{"formula": "HCOOH/Si(111):Cl, with each top-layer Si bonded to a single Cl", "case": "undissociated, 0.87 molecules/nm²", "xc": "r2SCAN+rVV10", "deformation energy of the surface [eV]": 0.00, "deformation energy of the adsorbate [eV]": 0.00, "interaction energy of the deformed adsorbate and surface [eV]": -0.23, "nonlocal dispersion term of the adsorption energy [eV]": -0.11, "zero-point energy change on adsorption [eV]": 0.02, "highest harmonic wavenumber of the adsorbate [cm-1]": 3649}
{"formula": "RuO4 on fluorinated cubic bixbyite Y2O3(111) with F_br at 3.1 nm⁻²", "case": "undissociated, 0.52 molecules/nm²", "xc": "r2SCAN+rVV10", "deformation energy of the surface [eV]": 0.20, "deformation energy of the adsorbate [eV]": 0.71, "interaction energy of the deformed adsorbate and surface [eV]": -2.26, "nonlocal dispersion term of the adsorption energy [eV]": -0.33, "zero-point energy change on adsorption [eV]": 0.01, "highest harmonic wavenumber of the adsorbate [cm-1]": 929}
{"formula": "Br2/m-HfO2(-111) (clean surface)", "case": "undissociated, 0.76 molecules/nm²", "xc": "r2SCAN+rVV10", "remark": "at best metastable, as a reacted form is lower in r2SCAN+rVV10", "deformation energy of the surface [eV]": 0.14, "deformation energy of the adsorbate [eV]": 0.04, "interaction energy of the deformed adsorbate and surface [eV]": -1.08, "nonlocal dispersion term of the adsorption energy [eV]": -0.32, "zero-point energy change on adsorption [eV]": 0.02, "highest harmonic wavenumber of the adsorbate [cm-1]": 256}
{"formula": "CO adsorbed on bare Nb(110)", "case": "coverage 0.81 per nm², intact", "xc": "r2SCAN+rVV10", "deformation energy of the surface [eV]": 0.25, "deformation energy of the adsorbate [eV]": 1.74, "interaction energy of the deformed adsorbate and surface [eV]": -5.04, "nonlocal dispersion term of the adsorption energy [eV]": -0.19, "zero-point energy change on adsorption [eV]": 0.05, "highest harmonic wavenumber of the adsorbate [cm-1]": 1115}
{"formula": "RuCp2 adsorbed on AlN(10-10), with one F on each top Al and one H on each top N", "case": "undissociated, 1.08 molecules/nm²", "xc": "r2SCAN+rVV10", "deformation energy of the surface [eV]": 0.04, "deformation energy of the adsorbate [eV]": 0.01, "interaction energy of the deformed adsorbate and surface [eV]": -0.61, "nonlocal dispersion term of the adsorption energy [eV]": -0.36}
{"formula": "SiMe3Cl adsorbed on chlorinated α-Al2O3(0001), with 5.1 terminal Cl and 5.1 bridging OH per nm²", "case": "undissociated, 0.73 molecules/nm²", "xc": "r2SCAN+rVV10", "deformation energy of the surface [eV]": 0.35, "deformation energy of the adsorbate [eV]": 0.05, "interaction energy of the deformed adsorbate and surface [eV]": -0.77, "nonlocal dispersion term of the adsorption energy [eV]": -0.38}
{"formula": "EtOH adsorbed on amorphous Ta2O5 with 4.7 OH per nm²", "case": "undissociated, 0.79 molecules/nm²", "xc": "r2SCAN+rVV10", "remark": "one small patch, and a learned potential made the glass; the surface is metastable, as it has a lower form", "deformation energy of the surface [eV]": 0.72, "deformation energy of the adsorbate [eV]": 0.05, "interaction energy of the deformed adsorbate and surface [eV]": -1.81, "nonlocal dispersion term of the adsorption energy [eV]": -0.24}
{"formula": "HBr on GaAs(100)-(2×2) terminated by As-S dimers", "case": "undissociated, 0.78 molecules/nm²", "xc": "r2SCAN+rVV10", "deformation energy of the surface [eV]": 0.03, "deformation energy of the adsorbate [eV]": 0.04, "interaction energy of the deformed adsorbate and surface [eV]": -0.48, "nonlocal dispersion term of the adsorption energy [eV]": -0.16, "zero-point energy change on adsorption [eV]": 0.03, "highest harmonic wavenumber of the adsorbate [cm-1]": 1959}
{"formula": "adsorbed RuO4 on rutile TiO2(110) after fluorination to 5.2 terminal plus 5.2 bridging F per nm²", "case": "undissociated, 0.87 molecules/nm²", "xc": "r2SCAN+rVV10", "remark": "the surface is metastable, as it has a lower form", "deformation energy of the surface [eV]": 0.01, "deformation energy of the adsorbate [eV]": 0.00, "interaction energy of the deformed adsorbate and surface [eV]": -0.39, "nonlocal dispersion term of the adsorption energy [eV]": -0.23, "zero-point energy change on adsorption [eV]": 0.02, "highest harmonic wavenumber of the adsorbate [cm-1]": 987}